| compound | space group | system | theory | result |
|---|---|---|---|---|
| Al2B4N3P3 | C222, orthorhombic | - | LDA | theoretical max. energy gap near EF 0.392 eV; theoretical HOMO-LUMO gap 0.392 eV |
| Mg3Cd3Zn2O8 | C2/m | Al substituting for Zn, 1 in 4 | r²SCAN | theoretical max. energy gap near EF 1.646 eV; theoretical HOMO-LUMO gap 0.000 eV |
| MoW2S4Se2 | P-6m2, hexagonal | Bi replacing Mo (Bi_Mo), 1 of 4 replaced | r2SCAN+D3(BJ) | theoretical max. energy gap near EF 0.283 eV; theoretical HOMO-LUMO gap 0.000 eV |
| ScIn2CrO6 | R3 | Mn substituting for Cr, 1 in 4 | HSE06 | theoretical max. energy gap near EF 2.642 eV; theoretical HOMO-LUMO gap 2.642 eV; net spin magnetization integrated over the cell 13 Bohr magnetons; largest local spin magnetic moment μ_spin 3.528 Bohr magnetons |